DFT results

At the HSE06@PBE level, the (11-20) surface of CdMgSSe (P3m1, #156) (8.3 Å film) shows an electron affinity (EA) of 3.66 eV.
According to DFT-PBE, the (010) surface of ordered Hf0.5Zr0.5O2 (P2_1/m, #11) (5.4 Å film) has an electron affinity (EA) of 2.47 eV.